GaNi2SbTi2 (I-42d, No. 122) was studied in GW (G0W0@r²SCAN), where its quasiparticle weight at valence top equals 0.71 and its quasiparticle weight at conduction bottom equals 0.69. Cu3VSeS3 (R3m) was studied in GW (G0W0@r²SCAN), where its quasiparticle weight at valence top equals 0.71 and its quasiparticle weight at conduction bottom equals 0.69. Within GW (G0W0@r²SCAN), chalcopyrite BCuSe2 is found to have a quasiparticle weight at valence top of 0.75 and a quasiparticle weight at conduction bottom of 0.79. Within GW (G0W0@r²SCAN), As8Ga7In (F-43m, No. 216) is found to have a quasiparticle weight at valence top of 0.77, a quasiparticle weight at conduction bottom of 0.78 and a theoretical band gap with spin-orbit coupling of 1.00 eV.